Calculated properties

Compound  Space group  System  Method  Remark  Result
cubic SrTiO3  Pm-3m  cleavage along the (100) plane, cubic perovskite structure, cut between atomic planes 1.95 Å apart, with Sr and O outermost on one side and Ti and O on the other  r2SCAN  not checked against measurements; in r2SCAN the structure is unstable, or nearly so, even before it's strained  critical cleavage stress σc for rigid separation 21.0 GPa; opening displacement at peak traction 0.45 angstrom
hexagonal SiC  P6_3mc  cleavage along the (10-11) plane, 4H polytype, cut between atomic planes 0.48 Å apart, with Si outermost on one side and C on the other  PBEsol on rescaled r2SCAN geometries  not checked against measurements  rigid-block cohesive strength estimated at the separation of maximum traction in r2SCAN 62.5 GPa
cubic ZnS  F-43m  cleavage along the (111) plane, cut between atomic planes 2.34 Å apart, with Zn outermost on one side and S on the other  r2SCAN  not checked against measurements  critical cleavage stress σc for rigid separation 17.1 GPa; opening displacement at peak traction 0.6 angstrom